Computed values

pristine RuAl(110), Cl atom (bonded to Si; one of 2 alike) of intact adsorbed Si2Cl6, coverage 1.00 per nm² / r²SCAN ΔSCF on r²SCAN+rVV10 geometries (remark: not checked against measurements; at best metastable, as a reacted form is lower) / Cl 2p3/2 initial-state shift vs. Si-bound Cl in Si₂Cl₆(g), adsorbate-free surface work function added 0.85 eV
OH-terminated amorphous HfO₂ (6.7 OH nm⁻²), Cl atom (bonded to Mo; one of 2 alike) of intact adsorbed MoOCl4, coverage 0.84 per nm² / r²SCAN ΔSCF on r²SCAN+rVV10 geometries (remark: not checked against measurements; one small patch, and a learned potential made the glass; at best metastable, as a reacted form is lower; a bond of the surface opens) / Cl 2p3/2 initial-state shift vs. Mo-bound Cl in MoOCl₄(g) -1.40 eV
hydroxylated (0001) surface of α-Al₂O₃ with a bridging OH density of 15.3 nm⁻², Cl atom (bonded to Mo; one of 3 alike) of intact adsorbed MoOCl4, coverage 0.73 per nm² / r²SCAN ΔSCF on r²SCAN+rVV10 geometries (remark: not checked against measurements; a bond of the surface opens) / Cl 2p3/2 initial-state shift vs. Mo-bound Cl in MoOCl₄(g) -1.74 eV